First-principles data

| Crystal | Space group | System | Theory | Result |
|---|---|---|---|---|
| Ir8Rh | - | (100)-oriented film, about 8 Å thick ({110} on the underlying cubic axes) | HSE | calculated bandgap energy 0.00 eV |
| SrO3 | Aea2, No. 41 | - | LAK | average volume per atom 14.5 Å3/atom |